First-principles data

compound & space group & system & theory & remark & result \\
\hline
rhombohedral In$_2$AsPO$_6$ & R3m, no. 160 & - & r2SCAN & - & ΔE$_f$ -1.7 eV per atom \\
Ta3B2 & P4/mbm & -3% biaxial strain in the (110) plane & r2SCAN & - & strain perpendicular to the (110) plane 2.015 % \\
orthorhombic ordered Cd$_{0.5}$Zn$_{0.5}$CuO$_2$ & Pmmm, no. 47 & - & LDA & doubtful: it includes the strain energy of another functional's geometry & ΔE$_f$ -0.9 eV per atom \\
orthorhombic Zn$_2$NiIr$_2$Zr$_3$Mg & Amm2, no. 38 & - & r2SCAN & - & average volume per atom 17 A^3/atom \\
trigonal Cd$_3$BeMg$_2$S$_6$ & P3m1, no. 156 & - & r2SCAN & - & directionally averaged hole effective mass (harmonic mean) 0.574 m_e; polycrystalline shear modulus in the Voigt-Reuss-Hill approximation 15.90 GPa; Hill-averaged Young's modulus 44.01 GPa; single-crystal elastic constant C11 80.45 GPa; single-crystal elastic constant C12 55.06 GPa \\
triclinic ordered Zn$_{1.5}$Cd$_{0.5}$GaNO$_2$ & P1, no. 1 & +0.75% strain applied along the [100] axis & PET-MAD-S 1.6 (machine-learned potential) & - & average volume per atom 12 A^3/atom \\
tetragonal MgNi$_8$ & I4/mmm, no. 139 & - & PBEsol & - & average volume per atom 11 A^3/atom \\
BaLa2Nb2O9 & I4/mmm & - & r2SCAN & - & average volume per atom 14 A^3/atom \\
C10H7Bi3 & P-1 & on the lattice of C10H7Sb3 & B3LYP & doubtful: the k-mesh, or the interpolation on it, may be too coarse & theoretical direct gap E$_g$,dir 1.400 eV \\
orthorhombic HMnOI & Cmc2$_1$, no. 36 & - & SevenNet-l3i5 (machine-learned potential) & - & average volume per atom 17 A^3/atom \\
tetragonal Al$_3$CoAg$_2$Mo$_2$ & P4mm, no. 99 & - & r2SCAN & - & DOS near E$_F$ (about ±0.2 eV) 0.423 states/eV per atom; spin polarization around the Fermi energy -6.39 %; polycrystalline shear modulus in the Voigt-Reuss-Hill approximation 58.43 GPa; Hill-averaged Young's modulus 155.3 GPa; single-crystal elastic constant C11 203.2 GPa; single-crystal elastic constant C12 178.5 GPa \\
Zr8Au4Zn3Hg & Immm & - & MACE-MPA-0 (machine-learned potential) & - & ΔE$_f$ -0.4 eV per atom \\
cubic RhIrMnHf & F$\bar{4}$3m, no. 216 & - & WC & - & DOS near E$_F$ (about ±0.2 eV) 0.351 states/eV per atom; Fermi velocity averaged over the Fermi surface 3.842 10⁵ m/s; spin polarization around the Fermi energy -39.06 %; highest spin moment of any atom 3.878 Bohr magnetons \\
tetragonal AgMnSc$_2$ & P4/mmm, no. 123 & - & TM & doubtful: it includes the strain energy of another functional's geometry & ΔE$_f$ -0.1 eV per atom \\
MgSnPSb & I212121 & on the lattice of MgSnPAs & LDA & - & theoretical band-gap energy 0.6 eV \\
orthorhombic Co$_3$IrSi$_8$ & Cmmm, no. 65 & - & r2SCAN & - & ΔE$_f$ -0.4 eV per atom \\
monoclinic CdSn$_2$PbS$_4$ & P2/m, no. 10 & - & SCAN+rVV10 & doubtful: it includes the strain energy of another functional's geometry & ΔE$_f$ -0.5 eV per atom \\
Cu₃KRb₂Sb₂ & R3̄m, No. 166 & - & HSE06 & - & theoretical band-gap energy 1.9 eV \\
trigonal ordered Cs$_{0.5}$Rb$_{0.5}$HgSb$_{0.5}$P$_{0.5}$ & P$\bar{3}$m1, no. 164 & - & PET-OMat-S (machine-learned potential) & - & ΔE$_f$ -0.3 eV per atom \\
rhombohedral ordered In$_{0.8}$Al$_{0.2}$Sb$_{0.8}$As$_{0.2}$ & R3m, no. 160 & - & r2SCAN & - & average volume per atom 33 A^3/atom \\
trigonal Pt$_3$Rh$_2$Fe & P3m1, no. 156 & - & MACE-MPA-0 (machine-learned potential) & - & compression modulus 234 GPa \\
rhombohedral Mo$_2$Ti$_3$C$_2$N$_3$ & R3m, no. 160 & - & rSCAN & - & DOS near E$_F$ (about ±0.2 eV) 0.429 states/eV per atom \\
MnIn2SnO6 & R3 & -1.5% biaxial strain in the (10-10) plane & r2SCAN & - & DOS near E$_F$ (about ±0.2 eV) 0.107 states/eV per atom; spin polarization around the Fermi energy 99.24 %; highest spin moment of any atom 4.518 Bohr magnetons; energy difference ΔE with respect to the unstrained lattice 4.497 meV per atom; mean biaxial stress (tension positive) -3.640 GPa \\
NbSn4 & I-42m & - & optPBE-vdW & doubtful: it includes the strain energy of another functional's geometry & ΔE$_f$ 0.1 eV per atom \\
hexagonal Bi$_2$PdZr$_6$ & P$\bar{6}$2m, no. 189 & - & rev-vdW-DF2 & - & DOS near E$_F$ (about ±0.2 eV) 0.738 states/eV per atom \\
tetragonal Li$_2$CsCl$_3$ & P$\bar{4}$m2, no. 115 & - & MN12-SX & doubtful & directionally averaged hole effective mass (harmonic mean) 2.138 m_e \\
orthorhombic CuNpCsS$_3$ & Cmcm, no. 63 & +1% strain applied along the [010] axis & HSE06 & - & magnetic moment 0.5 μB/atom \\
trigonal Bi$_2$LaLi$_2$Na & P$\bar{3}$m1, no. 164 & - & optB86b-vdW & - & compression modulus 36 GPa \\
orthorhombic MoVSi & Pnma, no. 62 & in the HfMoSi lattice & r2SCAN & - & mean nearest-neighbour distance 2.578 Å; V-site bond length averaged over the 9 nearest neighbours 2.857 Å \\
tetragonal Cu$_3$AgMo$_2$Ti$_2$ & P4mm, no. 99 & - & PBEsol & - & average volume per atom 14 A^3/atom \\
triclinic C$_5$H$_4$N$_2$O$_3$S$_2$ & P$\bar{1}$, no. 2 & - & r2SCAN+D3(BJ) & - & theoretical band-gap energy 2.3 eV \\
tetragonal Ni$_4$Pt$_4$Mn & I4/mmm, no. 139 & - & PBEsol & - & ΔE$_f$ -0.1 eV per atom \\